DFT results

We ran ωB97M-V//r²SCAN+rVV10 with a CCSD(T) cluster correction on the etch step (*Si)2(*SiH)SiH + HF(g) + HF(g) → (*Si)2(*SiH)SiF + HF(g) + H2(g) (HF replacing H, with a second HF as the proton's relay) on Si(100)-(2×1), with one H on each dimer atom (1.18 nm² cell) (remark: r2SCAN+rVV10 missed its lab check on barriers) and found that its reaction barrier with respect to the adsorbed reactant is 1.62 eV, its TS energy relative to separated reactants is 1.17 eV and its reverse barrier from the adsorbed products is 2.50 eV.
When the reaction BuSH → SBu* + H* (by S-H scission, opening one of the surface's Si-O bonds; BuSH = butanethiol) on a-SiO2 with a Si-CH3 coverage of 4.1 nm⁻² (1.45 nm² supercell) is calculated with rev-vdW-DF2//r²SCAN+rVV10 (remark: r2SCAN+rVV10 missed its lab check on barriers; may include the release of crowding strain; one patch of a glass that a learned potential made; the slab may have a lower form), the energy barrier with respect to the adsorbed state is 1.22 eV and the TS energy relative to separated reactants is 0.65 eV.